Computed values

With r2SCAN on r2SCAN+rVV10 geometries, we obtain for a surface Ti atom (bonded to 5 O, and to F of the adsorbate; 1.7 Å below the adsorbate-free surface's top heavy atom; Ti-O 1.89 to 2.03 Å, Ti-adsorbate F 2.07 Å) beside intact adsorbed MoF6 on hydroxylated anatase TiO2(001) surface (4.7 terminal OH/nm²) (adsorbate coverage of 0.78 per nm²) (remark: the real surface's full reconstruction is left out; at best metastable, as a reacted form is lower) a Bader atomic charge q(Ti) in the electronic ground state of 2.34 e and a Bader charge of Ti with the core hole (hole charge included) of 2.13 e.

With r2SCAN on r2SCAN+rVV10 geometries, we obtain for a Ti atom (in a molecule with no bond to the surface; bonded to 4 N) of intact adsorbed Ti(NMe2)4 on β-Si3N4 (0001) facet functionalized with NH2 at 6.0/nm² and NH at 6.0/nm² (adsorbate coverage of 0.67 per nm²) a Bader atomic charge q(Ti) in the electronic ground state of 2.02 e, a Bader charge of Ti with the core hole (hole charge included) of 1.74 e and a number of electrons gained by the adsorbate on core-hole formation from Bader analysis, which overestimates the charge transfer of 0.07.